DFT results

F on O's site in amorphous InGaZnO4, at an O site originally bonded to Zn at 1.96 Å, In at 2.03 Å, In at 2.08 Å by DFT-HSE06 (remark: a learned potential made the glass; not checked against measurements; one site in one model; the ion has left its site, so it's more like an interstitial near a neutral vacancy; includes a lasting rearrangement of the glass) -> transition level below conduction band (+1/-1) -0.02 eV
interstitial O in amorphous In-Ga-Zn-O with an In:Ga:Zn atomic ratio of 1:2:1, at a site where it rests at charge 0 as a peroxide ion, with O bonded to In at 2.14 Å, In at 2.20 Å, and O bonded to Zn at 2.01 Å, Zn at 2.21 Å, In at 2.25 Å by DFT-HSE06 (remark: a learned potential made the glass; not checked against measurements, and a related check on crystals missed; a single hole may be bound too weakly; one site in one model) -> transition level below conduction band (0/-1) 0.22 eV, transition level below conduction band (-1/-2) 1.43 eV, transition level above valence band (0/-1) 2.55 eV, transition level above valence band (-1/-2) 1.34 eV
N on O's site in amorphous In-Ga-Zn oxide (In:Ga:Zn = 5:1:6), at an O site originally bonded to Zn at 1.91 Å, Zn at 1.93 Å, Zn at 1.94 Å, Zn at 1.98 Å by DFT-r2SCAN (remark: a learned potential made the glass; not checked against measurements, and a related check on crystals missed; the RPA puts such levels lower in energy; one site in one model) -> transition level below conduction band (+1/-1) 0.77 eV
a-In-Ga-O (In:Ga = 1:2) containing an O_i defect, site hosting a peroxide anion at net defect charge 0, cation–O distances 1.93 Å (Ga) and 2.58 Å (In) for one atom, 2.09 and 2.22 Å (both In) for the other by DFT-HSE06 (remark: a learned potential made the glass; not checked against measurements, and a related check on crystals missed; a single hole may be bound too weakly; one site in one model) -> transition level below conduction band (0/-1) 0.51 eV, transition level below conduction band (-1/-2) 1.53 eV, transition level above valence band (0/-1) 2.25 eV, transition level above valence band (-1/-2) 1.23 eV